1. zinc-blende AlP, Al-site C (C(Al)), with the pure elements as reservoirs: hybrid DFT (HSE06) (remark: a lower state may be missing; not checked against measurements) formation energy with Fermi level in mid gap 5.08 eV, most stable charge with Fermi level in mid gap 1 e, formation energy with Fermi level at valence band top (charge +1) 3.94 eV, formation energy with Fermi level at valence band top (charge 0) 5.71 eV, formation energy with Fermi level at valence band top (charge -1) 7.93 eV
2. InSb, Sb-site S (S(Sb)), with the pure elements as reservoirs: rev-vdW-DF2 with HSE06 band edges (remark: an unsure finite-size correction; not checked against measurements) formation energy with Fermi level in mid gap -0.76 eV, most stable charge with Fermi level in mid gap 1 e
3. ordered PbZr0.5Ti0.5O3 in R3m, interstitial Mo (Mo(i)), with the pure elements as reservoirs: rev-vdW-DF2 with HSE06 band edges (remark: a lower state may be missing; not checked against measurements) formation energy with Fermi level in mid gap 2.41 eV, most stable charge with Fermi level in mid gap 5 e
4. CdI2-type HfS2, Hf-site Zr (Zr(Hf)), with the pure elements as reservoirs: rev-vdW-DF2 with HSE06 band edges (remark: not checked against measurements) formation energy with Fermi level in mid gap -0.01 eV, most stable charge with Fermi level in mid gap 0.00 e
5. GaAl7N8 in Cm, interstitial Na, an ordered alloy, with the pure elements as reservoirs: rev-vdW-DF2 with HSE06 band edges (remark: a lower state may be missing; not checked against measurements) formation energy with Fermi level in mid gap 4.51 eV, most stable charge with Fermi level in mid gap 1 e
6. β-N4Si3 in P6_3/m, interstitial B (B(i)), with the pure elements as reservoirs: r2SCAN with HSE06 band edges (remark: a lower state may be missing; the guest may have taken a host atom's site; not checked against measurements) formation energy with Fermi level in mid gap 5.33 eV, most stable charge with Fermi level in mid gap 1 e
7. ferroelectric LiTaO3 in R3c, interstitial Al, with the pure elements as reservoirs: hybrid DFT (HSE06) (remark: a lower state may be missing; the guest may have taken a host atom's site; not checked against measurements) formation energy with Fermi level in mid gap -4.78 eV, most stable charge with Fermi level in mid gap 3 e, formation energy with Fermi level at valence band top (charge +3) -13.02 eV, formation energy with Fermi level at valence band top (charge +2) -7.92 eV
8. corundum (Al2O3), interstitial Ta (Ta(i)), with the pure elements as reservoirs: r2SCAN with HSE06 band edges (remark: a lower state may be missing; the guest may have taken a host atom's site; an unsure finite-size correction; not checked against measurements) formation energy with Fermi level in mid gap 8.07 eV, most stable charge with Fermi level in mid gap 4 e
9. HfZrO4 in Cmmm, P on Hf's site, with the pure elements as reservoirs: r2SCAN with HSE06 band edges (remark: not checked against measurements) formation energy with Fermi level in mid gap 6.78 eV, most stable charge with Fermi level in mid gap 1 e
10. polar orthorhombic O2Zr, interstitial Ni (Ni(i)), with the pure elements as reservoirs: rev-vdW-DF2 with HSE06 band edges (remark: a lower state may be missing; not checked against measurements) formation energy with Fermi level in mid gap 2.81 eV, most stable charge with Fermi level in mid gap 1 e
11. Ge4Se3S in P-1, Zr on Ge's site, an ordered alloy, on the 2i site with 1 S + 2 Se neighbours at a mean 2.53 Å, with the pure elements as reservoirs: r2SCAN+rVV10 with HSE06 band edges (remark: a lower state may be missing; not checked against measurements) formation energy with Fermi level in mid gap -1.78 eV, most stable charge with Fermi level in mid gap 1 e
12. B4C in Cm, interstitial W (W(i)), in the growth that favours it most, with chemical potentials relative to the elements of -0.78 eV for W: r2SCAN with HSE06 band edges (remark: a lower state may be missing; not checked against measurements) formation energy with Fermi level in mid gap 8.73 eV
13. monoclinic HfO2 in P21/c, In on Hf's site, with the pure elements as reservoirs: hybrid DFT (HSE06) (remark: a hybrid suits this metal reservoir poorly; not checked against measurements) formation energy with Fermi level in mid gap 6.54 eV, most stable charge with Fermi level in mid gap -1 e, formation energy with Fermi level at valence band top (charge +2) 7.25 eV, formation energy with Fermi level at valence band top (charge +1) 7.46 eV, formation energy with Fermi level at valence band top (charge -1) 9.38 eV
14. cubic Dy2O3, interstitial Li (Li(i)), with the pure elements as reservoirs: hybrid DFT (HSE06) (remark: a lower state may be missing; the guest's 4f shell is frozen; not checked against measurements) formation energy with Fermi level in mid gap -0.89 eV, most stable charge with Fermi level in mid gap 1 e, formation energy with Fermi level at valence band top (charge +1) -3.63 eV, formation energy with Fermi level at valence band top (charge 0) 1.37 eV
15. O3W in P2_1/c, interstitial K (K(i)), with the pure elements as reservoirs: r2SCAN with HSE06 band edges (remark: a lower state may be missing; not checked against measurements) formation energy with Fermi level in mid gap -3.23 eV, most stable charge with Fermi level in mid gap 1 e
16. rutile TiO2 in P42/mnm, La on Ti's site, with the pure elements as reservoirs: rev-vdW-DF2 with HSE06 band edges (remark: not converged with the cell's size; not checked against measurements) formation energy with Fermi level in mid gap 2.19 eV, most stable charge with Fermi level in mid gap -1 e
17. 2H-MoS2 in P63/mmc, interstitial Au, with the pure elements as reservoirs: rev-vdW-DF2 with HSE06 band edges (remark: a lower state may be missing; not checked against measurements) formation energy with Fermi level in mid gap 2.64 eV, most stable charge with Fermi level in mid gap 1 e
18. zinc-blende CSi, Si-site In (In(Si)), with the pure elements as reservoirs: r2SCAN with HSE06 band edges (remark: not checked against measurements) formation energy with Fermi level in mid gap 4.27 eV, most stable charge with Fermi level in mid gap -1 e
19. rhombohedral GeTe, Ge-site Zr (Zr(Ge)), with the pure elements as reservoirs: hybrid DFT (HSE06) (remark: a hybrid suits this metal reservoir poorly; not checked against measurements) formation energy with Fermi level in mid gap -1.00 eV, most stable charge with Fermi level in mid gap 2 e, formation energy with Fermi level at valence band top (charge +2) -1.73 eV, formation energy with Fermi level at valence band top (charge 0) -0.81 eV
20. AsGa, Ga-site vanadium, with the pure elements as reservoirs: rev-vdW-DF2 with HSE06 band edges (remark: not checked against measurements) formation energy with Fermi level in mid gap 1.28 eV, most stable charge with Fermi level in mid gap 0.00 e
21. GaInO4Zn in R3m, Zn-site Er (Er(Zn)), with the pure elements as reservoirs: rev-vdW-DF2 with HSE06 band edges (remark: the guest's 4f shell is frozen; not checked against measurements) formation energy with Fermi level in mid gap -5.10 eV, most stable charge with Fermi level in mid gap 1 e
22. AlAs, interstitial Ta (Ta(i)), with the pure elements as reservoirs: hybrid DFT (HSE06) (remark: a lower state may be missing; a hybrid suits this metal reservoir poorly; not checked against measurements) formation energy with Fermi level in mid gap 3.46 eV, most stable charge with Fermi level in mid gap 2 e, formation energy with Fermi level at valence band top (charge +2) 1.37 eV, formation energy with Fermi level at valence band top (charge +1) 2.49 eV, formation energy with Fermi level at valence band top (charge 0) 4.10 eV
23. AsIn, As-site Si (Si(As)), with the pure elements as reservoirs: r2SCAN+rVV10 with HSE06 band edges (remark: not checked against measurements) formation energy with Fermi level in mid gap 1.81 eV, most stable charge with Fermi level in mid gap -1 e
24. ordered In0.75Al0.25As in P-43m, Al-site Cu (Cu(Al)), an ordered alloy, with the pure elements as reservoirs: rev-vdW-DF2 with HSE06 band edges (remark: not checked against measurements) formation energy with Fermi level in mid gap 2.11 eV, most stable charge with Fermi level in mid gap -1 e
25. wurtzite CdSe, Cd-site Li (Li(Cd)), with the pure elements as reservoirs: rev-vdW-DF2 with HSE06 band edges (remark: not checked against measurements) formation energy with Fermi level in mid gap -0.37 eV, most stable charge with Fermi level in mid gap -1 e
26. cubic CdS in F-43m, Cd-site C (C(Cd)), with the pure elements as reservoirs: hybrid DFT (HSE06) (remark: not checked against measurements) formation energy with Fermi level in mid gap 5.61 eV, most stable charge with Fermi level in mid gap 2 e, formation energy with Fermi level at valence band top (charge +2) 3.51 eV, formation energy with Fermi level at valence band top (charge +1) 4.64 eV, formation energy with Fermi level at valence band top (charge 0) 6.34 eV
27. β-Ga2O3 in C2/m, interstitial As (As(i)), with the pure elements as reservoirs: hybrid DFT (HSE06) (remark: a lower state may be missing; not checked against measurements) formation energy with Fermi level in mid gap 3.15 eV, most stable charge with Fermi level in mid gap 3 e, formation energy with Fermi level at valence band top (charge +3) -3.19 eV, formation energy with Fermi level at valence band top (charge +1) 2.62 eV, formation energy with Fermi level at valence band top (charge -1) 9.51 eV
28. ordered Sc0.125Al0.875N in Cm, interstitial Cr (Cr(i)), an ordered alloy, with the pure elements as reservoirs: rev-vdW-DF2 with HSE06 band edges (remark: a lower state may be missing; an unsure finite-size correction; not checked against measurements) formation energy with Fermi level in mid gap 5.02 eV, most stable charge with Fermi level in mid gap 2 e
29. tetragonal OSn, Sn-site Mg (Mg(Sn)), with the pure elements as reservoirs: r2SCAN+rVV10 with HSE06 band edges (remark: an unsure finite-size correction; not checked against measurements) formation energy with Fermi level in mid gap -2.14 eV, most stable charge with Fermi level in mid gap 0.00 e
30. C in Fd-3m, Bi on C's site, with the pure elements as reservoirs: hybrid DFT (HSE06) (remark: not converged with the cell's size; not checked against measurements) formation energy with Fermi level in mid gap 18.48 eV, most stable charge with Fermi level in mid gap 1 e, formation energy with Fermi level at valence band top (charge +1) 15.84 eV, formation energy with Fermi level at valence band top (charge 0) 20.41 eV, formation energy with Fermi level at valence band top (charge -1) 25.70 eV
31. normal spinel Al2MgO4, Mg-site Co (Co(Mg)), with the pure elements as reservoirs: rev-vdW-DF2 with HSE06 band edges (remark: not checked against measurements) formation energy with Fermi level in mid gap 4.43 eV, most stable charge with Fermi level in mid gap 0.00 e
32. zinc-blende AsB, As-site F (F(As)), with the pure elements as reservoirs: r2SCAN with HSE06 band edges (remark: not checked against measurements) formation energy with Fermi level in mid gap 1.38 eV, most stable charge with Fermi level in mid gap 0.00 e